compound & space group & system & functional & remark & result \\
\hline
CdGe₂SnTe₅ & No. 156 & - & DFT (PBE) & doubtful: it includes the strain energy of another functional's geometry & formation energy from the elements -0.12 eV/atom \\
In2GaAlS6 & Cm & +3% biaxial strain in the (010) plane & PBE+D3(BJ) & - & hole effective mass (harmonic mean over directions) 0.735 mₑ \\